hybrid DFT (HSE06) predicts that Sc6SiS5 (010) (space group C2/m) (t_film = 11.0 Å) has a calculated electronic band gap of 0.0 eV.
DFT (PBEsol) gives silicon replacing gallium in chromium gallium fluoride CrGaF4 (space group C2/c) (substituted fraction x = 1/6) a M_tot per cell of 19 μB and a maximum local spin moment of 2.674 μB.
N12 predicts that a neutral boron vacancy in AlB3N4 (space group P-43m) (32 atoms per supercell, pure elements as reference) has an energy of formation of 6.8 eV.
hybrid DFT (HSE06) predicts that In3Al2P3Sb2 (space group Cm) has a calculated widest band gap in the vicinity of the Fermi level of 1.155 eV and a calculated E_LUMO − E_HOMO of 1.155 eV.
DFT (r2SCAN) predicts that germanium replacing arsenic (site 2 of 2) in titanium nickel arsenide Ti3Ni4As4 (space group I-42m) (substituted fraction x = 1/12) has an a-axis length of 5.578 Å, a length of lattice vector c of 11.05 Å, an average distance from the dopant site to its 4 nearest neighbors of 2.424 Å and a volumetric strain based on volume per atom of 0.095 %.
DFT (PBEsol) predicts that a slab cut parallel to the (100) plane of Rh4Ni5 intermetallic (~8 Å thick ({110} of the parent cubic lattice), outermost Ni replaced by Fe) has a mean distance to the closest neighbouring atom of 2.462 Å, a vertical distance between the top and bottom atoms of 6.355 Å and a nearest-neighbor distance between a substituted site and the rest of the film of 2.360 Å.
HISS predicts that the (11-20) face of barium palladium arsenide BaPdAs (space group P-6m2) (t_film = 8.6 Å) (remark: doubtful: it includes the strain energy of another functional's geometry) has a surface formation energy of 0.8 J m-2.
DFT (r2SCAN) predicts that the (10-10) surface of Rb2CdSnCl6 (space group R-3) (8.7 Å film) has a conduction band minimum below the vacuum level of 3.1 eV.